Simulation summary

Calculations on ZrTiAu (space group I4mm) with MS-B86bl yield a density of states within about 0.2 eV of the Fermi level of 0.474 states/eV per atom and a mean Fermi velocity of 3.660 10⁵ m/s.
Calculations on Hf2CrIn (space group Cmmm) with PBEsol+DMFT yield a largest lasting moment of a d shell in the paramagnet of 0.355 μB, a largest instantaneous moment of a d shell of 1.880 μB and a mass enhancement of the quasiparticles of 1.209.
With r²SCAN+D4, we obtain for K4ZnSb2 (space group R-3m) (+2% biaxial strain in the (10-10) plane, other dimensions held) a calculated band gap of 1.2 eV.
Calculations on La3CoSb (space group Pm-3m) with MACE-MPA-0 (machine-learned potential) yield a shear modulus (Hill average) of 15.82 GPa, a Young's modulus (Hill average) of 42.59 GPa, a Poisson's ratio (Hill average) of 0.346, a longitudinal speed of sound in a polycrystal of 3.130 km/s, a transverse speed of sound in a polycrystal of 1.517 km/s and an elastic Debye temperature of 165.5 K.
Calculations on VMoP2 (space group P-3m1) with optB88-vdW yield a volume of 14 Å³/atom.
With PET-OMat-S (machine-learned potential), we obtain for Ti3Zn2Ge (space group P4/mmm) a lowest optical phonon at the zone centre (negative if imaginary) of 93.97 cm⁻¹.
Calculations on Fe4PdPt3 (space group I4/mmm) with HSEsol yield a calculated band gap of 0.0 eV.
With DFT-r2SCAN, we obtain for hexagonal InFeO3 (at 3 GPa) (remark: not the ground state; without LO-TO splitting) a highest zone-center phonon frequency of 658 cm-1.
With r²SCAN+SOC, we obtain for CuZn2Si (space group Pmm2) (on the lattice of CuZn2Al) (remark: doubtful) a mean Fermi velocity of 8.685 10⁵ m/s.
With DFT-PBEsol, we obtain for Ba2STe (space group R-3m) a lowest optical phonon at the zone centre (negative if imaginary) of 72.12 cm⁻¹, a mean lattice thermal conductivity at 300 K of 2.852 W/(m K), a lattice thermal conductivity across the c axis at 300 K of 2.642 W/(m K), a lattice thermal conductivity along the c axis at 300 K of 3.273 W/(m K) and a mean lattice thermal conductivity at 300 K with a single isotope of each element of 2.877 W/(m K).
Calculations on TaSi3C4 (space group R3m) with DFT (LDA) yield a density of states within about 0.2 eV of the Fermi level of 0.346 states/eV per atom.
With r²SCAN+D3(BJ), we obtain for Cd3HgS4 (space group P-43m) a calculated band gap of 1.1 eV.